DFT results

At the B3LYP-D4/C-PCM with 12 explicit outer waters level, [Sn(C10H12N2O8)(H2O)2] in aqueous solution (square antiprismatic, singlet, ligand bound by 2 amine N and 4 carboxyl O; ligand, in any protonation state: ethylenediaminetetraacetate) shows a mean bond length from Sn to the ligand's carboxyl O of 2.148 Å, a mean bond length from Sn to the ligand's amine N of 2.449 Å, a mean bond length from Sn to water of 2.248 Å, a number of hydrogen bonds donated to the outer waters of 4 and a number of hydrogen bonds accepted from the outer waters of 8.